A neutral Cd antisite on the Te site (Cd_Te) in ordered CdSe0.5Te0.5 (P3m1) (36-atom cell, from the pure elements) was studied in r2SCAN+D3(BJ)-ATM+SOC (remark: doubtful: it includes the strain energy of another functional's geometry), where its formation energy equals 3.22 eV. Within DFT-HSE06, a neutral Cs monovacancy (V_Cs) (next to 4 As, 4 Ca, 4 Cs and 2 P) in Ca2Cs2PAs (P4mm) (48-atom cell, from the pure elements) (remark: doubtful: it includes the strain energy of another functional's geometry) is found to have a formation energy of 2.17 eV. Within DFT-PBEsol, a neutral Cu vacancy (site 1 of 3) in Sr2Cu4GaSn3 (P-4m2) (30-atom cell, from the pure elements) is found to have a formation energy of 0.51 eV. A neutral Se self-interstitial (Se_i) in ScSbSe2Te (P1) (40-atom cell, from the pure elements) was studied in HSE06+D3(BJ) (remark: doubtful: it includes the strain energy of another functional's geometry), where its formation energy equals 0.68 eV. Within r2SCAN+D3(BJ), a neutral Ga-on-In antisite (site 3 of 3) in In3Ga5Se6S2 (P3m1) (48-atom cell, from the pure elements) is found to have a formation energy of -0.21 eV. A neutral Te vacancy (site 3 of 6) in Mg3HgZn2Te6 (P3m1) (36-atom cell, from the pure elements) was studied in DFT-r2SCAN, where its formation energy equals 3.69 eV. A neutral Ga antisite on the vanadium site (Ga_V) (site 1 of 2) in Ga6V6Hf (Immm) (26-atom cell, from the pure elements) was studied in DFT-r2SCAN, where its formation energy equals -0.06 eV. Within DFT-PBEsol, a neutral Pd antisite on the Mo site (Pd_Mo) in PdPt6Mo (P4/mmm) (32-atom cell, from the pure elements) (remark: doubtful) is found to have a formation energy of 1.00 eV.